Calculated properties

Compound & System & Method & Remark & Segregation energy relative to a substitutional site in bulk W (negative = favorable segregation) [eV] \\
\hline
Ru solute at the Σ5(210)[001] STGB in bcc W & substituted for W where the boundary is most open, one solute atom per 0.90 nm² of grain boundary & r2SCAN & this method missed its lab check & -0.63 \\